1. NaAl(AsO4)F [C2/c]: r²SCAN electron density of states mass 0.48 m_e, effective density of conduction states at 300 K 8.4e+18 per cm³, distance to the next conduction band 1.38 eV, hole mass 3.1 m_e, hole density of states mass 3.2 m_e, effective density of valence states at 300 K 1.4e+20 per cm³